{"formula": "aluminum nitride (AlN)", "sg": "P6₃mc, No. 186", "case": "ordered alloy formed by replacing 1 out of every 8 N atoms with Bi, wurtzite, charge-neutral Al₈N₇Bi supercell, space group P3m1, uniaxial tension along [0001], other stress components relaxed", "xc": "r2SCAN", "shortest Al-N distance (among the unstrained crystal's neighbours, at the highest stress) [Å]": 1.9, "longest Al-N distance (among the unstrained crystal's neighbours, at the highest stress) [Å]": 2.40, "shortest Al-Bi distance (among the unstrained crystal's neighbours, at the highest stress) [Å]": 2.46, "longest Al-Bi distance (among the unstrained crystal's neighbours, at the highest stress) [Å]": 2.59}